At the PET-MAD-S 1.6+D3(BJ) (machine-learned potential) level, Tl substituting for Hg (site 3 of 4) in CdHg2Te3 (Pm) (1 in 8) shows a substitution energy of 0.1 eV. According to DFT (PBEsol), the neutral W_Ti defect in HfWTi2O8 (C2/m, #12) (periodic cell with 36 atoms) (remark: doubtful: it relaxed to a cell whose proportions differ from the given one's by over 8%) has a density of states within about 0.4 eV of the Fermi energy of 0.525 states/eV per atom, a net spin magnetisation per cell of 0.000 μ_B and a maximum local spin moment of 0.000 μ_B. At the DFT (PBEsol) level, Pd4Ni5 (I4/mmm, #139) shows a transverse sound velocity vt of the polycrystalline aggregate of 2.814 km s⁻¹ and a Debye characteristic temperature from elastic data of 405.8 K. At the hybrid DFT (HSE06) level, MgZn3SeTe3 (Pmm2, #25) shows a unit-cell parameter a of 4.329 angstrom, a length of lattice vector b of 8.611 angstrom and a lattice constant c of 6.113 angstrom. According to DFT (PBEsol), a (111) film of TiRh3 (thickness ≈ 13 Å, Ir substituted for the outermost Rh) has an E_vac − EF of 5.1 eV. At the DD-RSH-CAM level, InGaAlP3 (Pm, #6) shows a theoretical maximum gap around the Fermi energy of 2.208 eV and a theoretical occupied-unoccupied gap of 2.208 eV. At the DFT (r2SCAN) level, the (110) surface of Rh4NiIn5 (P4/mmm) (8.8 Å film) shows an E_vac − EF of 4.6 eV. According to DFT (r2SCAN), the Hf6GaBi2(10-10) surface (P-62m, #189) (d_slab = 13.1 Å) has a density of states within about 0.2 eV of the Fermi energy of 0.840 states/eV per atom.